Computed values

compound; case; theory; remark; shortest bond from adsorbate F to surface Ta [Å]; largest change in F-H bond length on adsorption [Å]
HF on clean Ta(110); coverage 0.81 per nm², intact; r2SCAN+rVV10; at best metastable, as a reacted form is lower in r2SCAN+rVV10; 2.32; 0.063